DFT results

crystal & symmetry & functional & effective mass of electrons [mₑ] \\
\hline
Hf3S5Se & R3 & r2SCAN+rVV10 & 0.59 \\